Calculated properties

[ωB97M-V/SMD//B3LYP-D4] the second transition state in the aqueous cleavage of the B-F bond of [B(OH)3-F]⁻ by OH⁻, 3 further explicit waters, etchant at 1 mol/L, dissociative path; at this point: B-O forms and H transfer (remark: continuum solvation is poor at so high a charge): partial charge on the central B from IAO population analysis = 0.90 e, net atomic charge of the leaving F from IAO population analysis = -0.74 e, Wiberg bond order (WBO) of the forming boron–oxygen bond = 0.31